With RS-DDH, we obtain for Zr2HfC3 (P3m1, No. 156) a calculated energy gap of 0.73 eV.

With HSEsol, we obtain for Zn3MgS2Se2 (P3m1, No. 156) a calculated energy gap of 2.61 eV.

Calculations on Zn2HgS2Te (P3m1, No. 156) with GW (G0W0@HSE06) yield a calculated energy gap of 1.00 eV.

With HSE06, we obtain for Al4InP4Sb (R3m, No. 160) (+1.5% uniaxial strain along [11-20]) a calculated energy gap of 0.83 eV.

With mTASK, we obtain for Al3PAs2 (I-4m2, No. 119) (+0.8% biaxial strain in the (110) plane) a calculated energy gap of 2.59 eV.

With HSE06, we obtain for ZnCd4S4Se (R3m, No. 160) (+3.6% biaxial strain in the (0001) plane) a calculated energy gap of 1.89 eV.

With DD-r²SCANH, we obtain for PdCsCl3 (C2/m, No. 12) (on the lattice of CsPdBr3) a calculated energy gap of 5.60 eV.

With HSE06, we obtain for SnHgSe (Cmme, No. 67) (+2% biaxial strain in the (001) plane, other dimensions held) a calculated energy gap of 0.00 eV.